Calculated properties

Crystal & Space group & System & observed & Method & Remark & Result \\
\hline
TlSnAs2 & R-3m & - & - & r2SCAN meta-GGA & - & mass per unit volume 8.01 g/cm^3; energy relative to the most stable decomposition products 94 meV/atom; cohesion energy 2.75 eV per atom; DOS at the Fermi level 0.41 per eV per atom \\
delafossite CoCuO2 & - & temperature: 300, grain: 20 & - & Boltzmann equation in the hybrid HSE06 & - & HSE06-BTE ⟨κl⟩ at 300 K 125.93 W/mK; lattice contribution to the thermal conductivity at 300 K, minimized over direction (Boltzmann equation, HSE06 hybrid functional) 119.36 W/mK; HSE06 Boltzmann-transport lattice thermal conductivity anisotropy (highest/lowest direction) at 300 K 1.08; HSE06-BTE average phonon linewidth normalized by frequency at 300 K 0.54 %; off-diagonal share of the lattice thermal conductivity at 300 K in an HSE06 BTE calculation 0.06 %; directionally averaged HSE06 κL at 300 K with 20 nm grains 19.8 W/mK \\
tetragonal Nb3Ge2 & P4/mbm & - & - & r2SCAN meta-GGA & - & phonon-limited resistivity along the most conductive direction at 300 K 51.43 micro-ohm cm \\
tetragonal Ta3HfSiB3O16 & P-4m2 & - & - & r2SCAN with the gap of HSE06, with independent particles & - & max. principal optical refractive index extrapolated to zero photon energy 2.10; effective single-oscillator energy 10.2 eV \\
rhombohedral Hf4NaS7 & R3m & - & - & r2SCAN+rVV10 & - & ΔEf -1.7 eV per atom \\
Li2Ir & P6/mmm & spin-orbit: if heavy & - & the Boltzmann equation for a metal (r2SCAN, scaled by Ziman's formula, with PBEsol's spin-orbit correction) & - & r2SCAN Ziman electron-phonon resistivity at 77 K, SOC-corrected where applicable 0.72 micro-ohm cm \\
hexagonal AlCuPr & P-62m & - & saturation moment per atom 0.567 μB (Fe2P type, printed per rare-earth atom) & r2SCAN meta-GGA & 4f moments left out & net magnetic moment μ 0.0 μ_B/atom \\
monoclinic ScPSe4 & C2/m & - & - & HSE06 hybrid DFT & - & computed Eg^dir 1.79 eV; mass per unit volume 3.61 g/cm^3; energy relative to the most stable decomposition products -13 meV/atom \\
Pb2SnAs2 & R-3m & - & - & vdW-DF3-opt2 & - & net magnetic moment μ 0.0 μ_B/atom \\
tetragonal Na2As & I4/mcm & - & - & r2SCAN meta-GGA & - & reflectivity difference ΔR between polarisations at λ = 555 nm 67 points \\
KBiTe2 & R-3m & - & - & r2SCAN+rVV10 & - & mass per unit volume 5.75 g/cm^3; energy relative to the most stable decomposition products -60 meV/atom; cohesion energy 2.85 eV per atom \\
SrLaO2 & I41/amd & - & - & r2SCAN meta-GGA & - & spectral width of the transparent region above the lowest plasmon frequency 0.07 eV; photon-energy span of the hyperbolic band 0.00 eV; CIE 1976 a,b chroma 57; lightness L* 64; colour coordinate a* 40; CIELAB yellow-blue coordinate b* 41 \\
cubic Cd3HgAs2I3 & Pa-3 & - & - & HSE06 hybrid DFT & - & volume 32 Å3/atom \\
Sc6Fe16Ga7Si & Fm-3m & - & - & r2SCAN meta-GGA & - & r2SCAN full-QHA average linear CTE at 300 K 9.1 ppm/K; proportion of the positive part of the thermal expansion coefficient α at 300 K cancelled by phonons with Grüneisen parameter γ < 0, from the r2SCAN functional 14 %; estimated high-temperature thermal pressure coefficient (r2SCAN) 2.98 MPa/K \\
tetragonal ThBiEr2O4 & P4/mmm & - & - & r2SCAN meta-GGA & 4f moments left out & net magnetic moment μ 0.0 μ_B/atom \\
tetragonal HfSc3N4 & I4/mmm & - & - & r2SCAN, from the Fermi surface & - & average plasma frequency ωp 5.10 eV \\
orthorhombic SnGe2N2 & Cmc2_1 & temperature: 300, mass of: Ge, mass: 28.1 & - & Boltzmann equation in the hybrid HSE06, with Ge's mass set to 28.1 & - & direction-averaged lattice thermal conductivity κ_lat at 300 K from the HSE06 phonon BTE with one element's atomic mass altered 28.59 W/mK; κL along the highest-κL direction with one element's mass modified (BTE, HSE06, 300 K) 37.89 W/mK; smallest principal value of the HSE06 BTE lattice thermal conductivity tensor at 300 K with the mass of one element artificially altered 22.23 W/mK; lattice thermal conductivity anisotropy ratio κ_max/κ_min at 300 K (BTE, HSE06, one element's mass changed) 1.70; directionally averaged lattice thermal conductivity of the isotopically pure crystal at 300 K from the Boltzmann transport equation using HSE06, with an altered atomic mass for one element 30.76 W/mK; mean relative phonon linewidth at 300 K (BTE, HSE06, one element's mass changed) 0.50 % \\
wurtzite BeS & - & - & BeS (F-43m): band gap 5.5 eV & HSE06 hybrid DFT & - & computed band gap 4.6 eV \\
rhombohedral Bi6SnCu2 & R-3m & - & - & r2SCAN+rVV10 & - & G 12 GPa; elastic modulus (E) 34 GPa \\
Ba2Ni2Ag & P-3m1 & - & - & r2SCAN meta-GGA & - & mass per unit volume 5.32 g/cm^3; energy relative to the most stable decomposition products 124 meV/atom; cohesion energy 3.24 eV per atom \\
cubic Al4Co8Fe3Ti & Pm-3m & - & - & phonons alone in PBEsol, with the spins held in order, at 300 K & - & phonon contribution to the electrical resistivity at 300 K 15.54 micro-ohm cm \\
tetragonal HfBa2RbO4F & I4/mcm & (101) facet & - & r2SCAN meta-GGA & - & surface energy per unit area 0.6 J m-2 \\
4H-SiC & - & - & density 3.19 g/cm³ (4-layer polytype, ceramic, sintered, mixed 4H/6H, powder with 0.22 wt% O); SiC (cubic, F-43m): smallest direct gap 6.0 eV (300 K) & HSE06 hybrid DFT & - & computed Eg^dir 4.38 eV; mass per unit volume 3.24 g/cm^3; energy relative to the most stable decomposition products -276 meV/atom \\
orthorhombic SnCo2Zr2Te & Pmc2_1 & - & - & r2SCAN+rVV10 & - & Λ at κ_cum/κL = 0.5 (r2SCAN phonon BTE, 300 K) 43.7 nm; four-phonon (4ph) share of scattering among the phonons responsible for heat transport at 300 K from the Peierls–Boltzmann equation in r2SCAN 3.7 % \\
orthorhombic CdGeSe3 & C222_1 & wavelength: 470, thickness: 500, diameter: 20, bias: 1.2, gap: HSE06, bands: semilocal & - & a photodiode's simulation (drift-diffusion, with HSE06's gap and AMSET on r2SCAN's bands) & - & photodiode cut-off frequency 12.03 GHz; quantum efficiency η at λ = 470 nm 88 %; bandwidth-efficiency product (BEP) 10.64 GHz; J_sat 3353.5 A/cm² \\
orthorhombic BiO4I & Pca2_1 & - & - & HSE06 hybrid DFT & - & computed Eg^dir 3.81 eV \\
Sc3Os3Ge2B & Pnma & (010) surface & - & r2SCAN meta-GGA & - & vacuum work function 4.0 eV \\
NiHg4As4P6 & F-43m & - & - & r2SCAN+rVV10 & - & ΔEf 0.0 eV per atom \\
monoclinic Eu2SiO4 & P2_1/c & - & Eu2SiO4 (orthorhombic, Pnma): saturation moment per atom 1.71 μB (powder, 0 K) & r2SCAN meta-GGA & - & net magnetic moment μ 2.0 μ_B/atom \\
cubic Ga4Mg7Ba2Rb2F24 & Fd-3m & - & - & PBEsol, Reuss's bound at 300 K & - & PBEsol Reuss bulk modulus KR at 300 K 55.9 GPa \\
PbIn2S4 & Pnma & - & - & r2SCAN+rVV10 & - & net magnetic moment μ 0.0 μ_B/atom \\
OsO2 & P42/mnm & (210) surface & - & r2SCAN meta-GGA & - & surface energy per unit area 1.7 J m-2 \\